DFT results

crystal  symmetry  case  method  remark  ¹¹⁵In isotropic hyperfine constant [MHz]  anisotropic ¹¹⁵In hyperfine interaction constant b (A∥ = a + 2b) [MHz]
bixbyite In2O3  Ia-3  Ge on In's site next to interstitial F, charge +1, spin 1/2, on the In site with 6 O at a mean 2.18 Å, about C1 symmetry, nucleus: In with 6 O at 2.12 to 2.31 Å, 4.45 Å from the atom with the most spin  r2SCAN on HSE06 geometries  a lower, rearranged state exists; the isotropic part lacks core polarization  -49.2  3.95